Computed values

orthorhombic lithium arsenate (Li3AsO4) [#31], +2.4% [001] uniaxial strain, lateral dimensions fixed; DFT (LDA); effective mass of electrons 0.60 m0
monoclinic ordered Sn1.5Ge1.5N4 [#6], under biaxial strain of +1.5% in the (001) plane; DFT (PBEsol); strain energy 3.343 meV per atom; avg. in-plane stress (+ = tension) 2.782 GPa
ScBiSb2Te6, sheet; DFT (LDA) (remark: doubtful); electron affinity 4.3 eV
cubic Hf3GeO8 [#215]; DFT (LDA); mean atomic volume 10 Å³/atom
AlPN2 [Amm2], on the lattice of AlBN2; PBE+D3(BJ); mean nearest-neighbor separation 1.602 Å; mean bond length between the P site and its 3 nearest neighbours 1.592 Å
hexagonal TaVN2 [#187], under biaxial strain of -2.4% in the (10-10) plane; DFT (PBEsol); DOS within ~0.2 eV of EF 0.108 states/eV per atom
Mo2S3Te [P3m1], +1% uniaxial strain along [11-20]; rVV10; mean transverse normal strain -0.215 %
MgCdZnO3 [P-3m1], -2% biaxial strain in the (11-20) plane; SevenNet-l3i5 (machine-learned potential); mean atomic volume 11 Å³/atom
WMoS2Te2, sheet, +1% biaxial strain in its plane; DFT (PBEsol); calculated minimum direct band gap 1.314 eV
orthorhombic CaZrMn2Co2 [#44], under biaxial strain of -1% in the (001) plane; DFT (PBEsol); mean atomic volume 14 Å³/atom
PtCu2Al2 [R3m]; DFT (PBE); ΔHf -0.3 eV atom⁻¹
rhombohedral Hg5S3SeTe [#160]; PBE+D3; mean atomic volume 28 Å³/atom